r2SCAN+rVV10 gives Ga5SbTe2 [#121] a ΔHf of -0.20 eV/atom.
r2SCAN meta-GGA gives BaRe2Os2B4 [#81] a ΔHf of -0.16 eV/atom.
HSE06 hybrid DFT gives CaMg2N2 [#164] a ΔHf of -0.82 eV/atom.
r2SCAN meta-GGA predicts that AgGaSnSiP4 [#82] has a ΔHf of -0.21 eV/atom.
r2SCAN meta-GGA predicts that Ga3AlSe4 [#156] has a ΔHf of -0.73 eV/atom.
r2SCAN meta-GGA gives Mo2RuAl4B2 [Pmmm] a ΔHf of -0.50 eV/atom.
optB86b-vdW predicts that NaSi2 [#164] has a ΔHf of 0.06 eV/atom.
r2SCAN meta-GGA gives DyNiB4 [I4/mmm] a ΔHf of -0.65 eV/atom.